Calculated properties

Br diffusion in fcc Rh (bulk) by RPBE (remark: the same calculation in r2SCAN missed its lab check) => Br–V pair migration energy (Rh sites) 2.00 eV
association complex formed by HfH2(CH3O)2 and AlH3 in the gas phase before they exchange ligands to yield HfH3(CH3O) and AlH2(CH3O), total electron spin 0 by ωB97X-D3(BJ) => ΔS(298 K, 1 bar) relative to separated reactants -153.6 J/(mol K), r(Hf–Al) for the extra bond linking the two reactants 2.92 Å, Mayer bond order of the additional Hf–Al bond between the two reactants 0.38, r(H–Al) for the extra bond linking the two reactants 1.70 Å, Mayer bond order of the additional H–Al bond between the two reactants 0.51, overall charge on the first reactant's atoms by Hirshfeld (stockholder) partitioning 0.09 e